- In4ScSbAs5N [P3m1]: PET-OMat-S (machine-learned potential) ΔH_f -0.1 eV/atom
- Nb3Cr3C4 [P4mm, no. 99], at 2.5 GPa: r2SCAN volume per atom 12 Å³ per atom
- δ-WN [P-6m2], +0.75% uniaxial strain along [11-20]: MACE-MPA-0 (machine-learned potential) (remark: without LO-TO splitting) ω_max(Γ) 574 1/cm
- HfZr3C2N2 [Cm], -0.75% biaxial strain in the (100) plane: PBE mean density of states in a window of roughly ±0.2 eV centred on E_F 0.255 states/eV per atom, E(ε) − E(0) 2.299 meV atom⁻¹, mean in-plane stress (negative in compression) -3.923 GPa
- ordered Hf0.5Zr0.5TiNbN3 [P3m1, no. 156]: PBE mean density of states in a window of roughly ±0.4 eV centred on E_F 0.387 states/eV per atom
- rock-salt ScSb [Fm-3m, no. 225]: PBEsol elastic tensor component C44 23.20 GPa
- TaSTe, 2D sheet, +1% biaxial strain in its plane: SevenNet-0 (machine-learned potential) lowest zone-centre optic mode frequency (negative when imaginary) 75.42 1/cm
- ordered MoSe0.75S1.25 [Cm, no. 8], -2.4% biaxial strain in the (100) plane: PET-OMat-S+D3(BJ) (machine-learned potential) volume per atom 18 Å³ per atom
- Na2HCl [R-3m]: PET-MAD-S 1.6 (machine-learned potential) Hill-averaged shear modulus G_H 13.83 GPa, VRH-averaged elastic modulus E 34.40 GPa, elastic tensor component C11 41.34 GPa, elastic tensor component C12 16.43 GPa, elastic tensor component C13 10.84 GPa, elastic tensor component C33 42.75 GPa
- ordered Zn0.25Cd0.75S [Pm, no. 6], P1 order with 42% unlike pairs: AM05 volume per atom 24 Å³ per atom
- tetragonal CsO2 [I4/mmm, no. 139], at 2 GPa: PBE resistivity–mean free path product in the basal plane 22.18 10⁻¹⁶ Ω m², c-axis resistivity–mean free path product 7.968 10⁻¹⁶ Ω m²
- C [Fd-3m], +1.5% biaxial strain in the (001) plane: CHGNet 0.3.0+D3(BJ) (machine-learned potential) E(ε) − E(0) 5.082 meV atom⁻¹, mean in-plane stress (negative in compression) 8.752 GPa